{"formula": "RuCo2NiAl4", "sg": "P4/mmm", "case": "-2.4% biaxial strain in the (100) plane", "xc": "HSE06", "mean density of states in a window of roughly ±0.2 eV centred on E_F [states/eV per atom]": 0.223, "spin polarization P close to the Fermi level [%]": 8.58, "largest atomic spin magnetic moment [μ_B]": 1.220}